Calculated properties

When ZnNiY2 (P4/mmm, tetragonal) is calculated with DFT (r2SCAN), the θD from elastic constants is 296.5 K.

When ReTa2 (I4/mmm, tetragonal) (lattice parameters set to Ta2Cr values) is calculated with DFT (PBEsol), the θD from elastic constants is 376.6 K.

We ran DFT (PBEsol) on Zn4Cd2S3Se3 (P3m1, trigonal) and found that its θD from elastic constants is 260.4 K.

We ran DFT (LDA) on AuPd2Pt (P4/mmm, tetragonal) and found that its θD from elastic constants is 254.3 K.

We ran DFT (PBEsol) on CrNi2AuN (P4/mmm) (remark: not the ground state) and found that its θD from elastic constants is 418.3 K.

When Al3BAs3Sb (Amm2, orthorhombic) is calculated with MACE-MPA-0 (machine-learned potential), the θD from elastic constants is 334.6 K.

We ran PET-MAD-S 1.6 (machine-learned potential) on niobium(IV) carbide (F-43m, cubic) and found that its θD from elastic constants is 456.2 K. Experimentally, NbC (Fm-3m) has a Debye temperature of 761 K (calorimetric, per gram-atom of alloy, low-temperature heat capacity).

We ran DFT (r2SCAN) on bct tin (I4/mmm, tetragonal) and found that its θD from elastic constants is 139.7 K. In experiments on Sn (β, white, I41/amd), the Debye temperature is 196 K (0 K).

We ran PET-MAD-S 1.6+D3(BJ) (machine-learned potential) on In3GaAs3Sb (Cm) and found that its θD from elastic constants is 233.3 K.

When TiNiSi2 (Cmcm) is calculated with DFT (r2SCAN), the θD from elastic constants is 560.1 K.

When WRu2Zn (P4/mmm) is calculated with hybrid DFT (HSE06), the θD from elastic constants is 397.3 K.

When Ga2AgS3I (Cm, monoclinic) is calculated with DFT (PBEsol), the θD from elastic constants is 228.6 K.

We ran DFT (r2SCAN) on Sc2AgAsSe2 (I-4m2, tetragonal) and found that its θD from elastic constants is 156.5 K.

When AuAgK2O2 (C2/m, monoclinic) is calculated with DFT (r2SCAN), the θD from elastic constants is 140.6 K.

We ran hybrid DFT (HSE06) on InSn2Te4 (P2/m, monoclinic) and found that its θD from elastic constants is 178.1 K.

When Sc3MgO (Cmcm, orthorhombic) is calculated with SevenNet-0 (machine-learned potential) (remark: doubtful: it relaxed to a cell whose proportions differ from the given one's by over 8%), the θD from elastic constants is 437.3 K.